First-principles data

DFT (PBEsol) run on orthorhombic MnAl6, Fe at the Mn position (Fe_{Mn}), 1 out of 4 finished: electronic density of states near the Fermi level (within about 0.4 eV) = 0.315 states/eV per atom
DFT (PBEsol) run on Au8Al [I4/mmm, no. 139] finished: electronic density of states near the Fermi level (within about 0.4 eV) = 0.326 states/eV per atom
HSE06 hybrid DFT run on UOTe [P4/nmm], neutral U vacancy, 24-atom cell (remark: doubtful) finished: electronic density of states near the Fermi level (within about 0.4 eV) = 0.265 states/eV per atom, spin polarization P close to the Fermi level = 6.30 %
DFT (PBEsol) run on RhPt8 [I4/mmm, no. 139] finished: electronic density of states near the Fermi level (within about 0.4 eV) = 1.553 states/eV per atom